{"formula": "CaPd₂P₂", "sg": "P2/m", "case": "Ba incorporated on the Ca sublattice (Ba(Ca)), 1/6 substitution", "xc": "HSE06 hybrid DFT", "mean density of states in a window of roughly ±0.4 eV centred on E_F [states/eV per atom]": 0.258}
{"formula": "Ti₄CoPd", "sg": "P4/mmm", "case": "neutral Ti vacancy (V(Ti)) (13-fold site), cell size N_atoms = 24", "xc": "r2SCAN meta-GGA", "mean density of states in a window of roughly ±0.4 eV centred on E_F [states/eV per atom]": 0.787, "DOS spin polarization near E_F [%]": 0.19, "total spin moment m_s of the cell [Bohr magnetons]": 6.052, "maximum site-projected spin moment [Bohr magnetons]": 1.225}